{"compound": "OZn", "system": "Zn-site Pd, charge 0, spin 1, about Cs symmetry, nucleus: Pd with 4 O at 2.12 to 2.14 Å, part of the defect and with the most spin", "method": "HSE", "remark": "transition-metal guests' couplings missed their lab check; the orbital term is left out, and may be large", "principal ¹⁰⁵Pd hyperfine coupling smallest in magnitude [MHz]": 71.0, "middle principal ¹⁰⁵Pd hyperfine interaction constant by absolute value [MHz]": 91.0, "largest-magnitude principal value of the ¹⁰⁵Pd hyperfine tensor [MHz]": 94.0, "A_iso,cp(¹⁰⁵Pd) [MHz]": 22.9}